DFT results

## hexagonal perovskite barium nickelate, molybdenum dopant on a nickel site, 1 out of 6
GGA-PBEsol results
substitution energy E_sub: -3.89 eV

## tetragonal GaNi4La2Si3 (space group P-4m2), neutral silicon vacancy (4-fold site), 30-atom supercell, referenced to the pure elements
AM05 results
remark: doubtful: it includes the strain energy of another functional's geometry
formation energy: 3.12 eV

## trigonal Co2Fe (space group P-3m1), copper dopant on an iron site, 1 out of 12
r²SCAN results
substitution energy E_sub: 0.75 eV

## zircon-type lutetium orthovanadate, palladium dopant on a vanadium site, 1 out of 6
r2SCAN+rVV10 results
substitution energy E_sub: 11.24 eV

## tetragonal CdLi2SiSe4 (space group I-42m)
HSE results
volume per atom: 23.9 Å3/atom

## trigonal MnKSbI6 (11-20) (space group P312), film thickness 15.1 Å
r2SCAN+rVV10 results
magnetization M: 0.56 μ_B/atom

## cubic ordered Mg0.25Hg0.75S (space group P-43m)
HSE results
calculated largest spacing between adjacent energy levels near the Fermi level: 1.334 eV
calculated HOMO-LUMO energy gap ΔEHL: 1.334 eV

## ordered Hg0.75Zn0.25S, slab model of the (010) surface, thickness ≈ 8 Å, indices referred to the ordered cell, Te substituted for the outermost S
BEEF-vdW results
calculated energy gap: 0.94 eV